DFT results

PBEsol run on Rh (Fm-3m), in shear on (110) along [1-10], other stresses relaxed (remark: past the first instability in r2SCAN) finished: true shear stress (at 17.5% shear strain) = 18.9 GPa, true shear stress (at 21% shear strain) = 20.4 GPa, true shear stress (at 22.9% shear strain) = 20.7 GPa, true shear stress (at 24.5% shear strain) = 20.5 GPa, true shear stress (at 26.2% shear strain) = 19.8 GPa, true shear stress (at 28% shear strain) = 18.0 GPa